Calculations on subsurface F_i in NiAl(100) (Al termination) (the most weakly bound atom of an adsorbed layer of 4.5 F atoms/nm² (3 per cell), with the others left on the surface, most stable site 2.15 to 4.3 Å deep) with r2SCAN+rVV10 on rescaled rev-vdW-DF2 geometries (remark: the same calculation in rev-vdW-DF2 missed its lab check on pure metals; reference state: metastable, as a structure with another adatom moved lies lower) yield a ΔE vs. F(ads) of 5.02 eV.
With r2SCAN+rVV10 on rescaled rev-vdW-DF2 geometries, we obtain for subsurface interstitial F under the Al-terminated γ-TiAl(110) surface (indices of the four-atom cell, the most weakly bound atom of an adsorbed layer of 4.4 F atoms/nm² (3 per cell), with the others left on the surface, most stable site up to 2.15 Å deep) (remark: the same calculation in rev-vdW-DF2 missed its lab check on pure metals; the slab may have a lower magnetic state) a ΔE vs. F(ads) of 2.46 eV.
With BEEF-vdW on rescaled rev-vdW-DF2 geometries, we obtain for F absorbed interstitially just under the Si-terminated (112) surface of WSi<sub>2</sub> (tetragonal) (the most weakly bound atom of an adsorbed layer of 9.7 F atoms/nm² (8 per cell), with the others left on the surface, most stable site up to 2.15 Å deep) (remark: the same calculation in rev-vdW-DF2 missed its lab check on pure metals; a host atom moved far off its site; metastable, as a structure with a displaced host atom lies lower; reference state: metastable, as a structure with another adatom moved lies lower) a ΔE vs. F(ads) of 3.05 eV.
With r2SCAN+rVV10 on rescaled rev-vdW-DF2 geometries, we obtain for F in a subsurface interstitial site of stepped Ir(211) (the most weakly bound atom of an adsorbed layer of 9.6 F atoms/nm² (7 per cell), with the others left on the surface, most stable site 2.15 to 4.3 Å deep) (remark: the same calculation in rev-vdW-DF2 missed its lab check on pure metals) a ΔE vs. F(ads) of 6.00 eV.